Calculated properties

rhombohedral Hf₂CN (R-3m), V_C× defect, 28-atom cell, from the pure elements by DFT (PBEsol) -> defect formation enthalpy ΔH_f 2.0 eV
trigonal GaAlCu₂O₄ (P-3m1), Ga_Al× defect, 32-atom cell, from the pure elements by DFT (PBE) -> defect formation enthalpy ΔH_f 3.0 eV
SnSb₂Te₄, V_Sn× defect in a sheet, 28-atom cell, from the pure elements by PET-OMat-S (machine-learned potential) -> defect formation enthalpy ΔH_f 0.8 eV
InGaAsSb (R3m), neutral As-on-In antisite, 28-atom cell, from the pure elements by SevenNet-l3i5 (machine-learned potential) -> defect formation enthalpy ΔH_f 1.1 eV
tetragonal Zn₂Mg₃O₅ (I4/mmm), V_Zn× defect, 50-atom cell, from the pure elements by WC (remark: doubtful: it includes the strain energy of another functional's geometry) -> defect formation enthalpy ΔH_f 5.0 eV
GeSi3O8 (C2/m), neutral Si vacancy (site 2 of 2), 36-atom cell, from the pure elements by DFT (PBEsol) -> defect formation enthalpy ΔH_f 14.5 eV
double perovskite WZnBa₂O₆, Zn_W× defect, 40-atom cell, from the pure elements by DFT (PBE) (remark: doubtful: it includes the strain energy of another functional's geometry) -> defect formation enthalpy ΔH_f 10.4 eV
GeSi5N8 (I-4), neutral N vacancy (next to 3 Si), 28-atom cell, from the pure elements by SevenNet-0 (machine-learned potential) -> defect formation enthalpy ΔH_f 5.0 eV
Sn2GeSi5 (Pm), neutral Si interstitial, 32-atom cell, from the pure elements by DFT (PBE) (remark: doubtful: it includes the strain energy of another functional's geometry) -> defect formation enthalpy ΔH_f 2.9 eV
tetragonal GaPtCu₆ (P4/mmm), V_Pt× defect, 32-atom cell, from the pure elements by MACE-MPA-0 (machine-learned potential) -> defect formation enthalpy ΔH_f 1.7 eV
Cu2Al3 (P-3m1), neutral Al vacancy (6-fold site), 45-atom cell, Al-rich by DFT (PBE) (remark: doubtful) -> defect formation enthalpy ΔH_f 0.3 eV
tetragonal KCsH₂F₄ (I422), Cs_K× defect, under -1.5% of biaxial strain in the (001) plane, 32-atom cell, from the pure elements by DFT (PBEsol) -> defect formation enthalpy ΔH_f -0.2 eV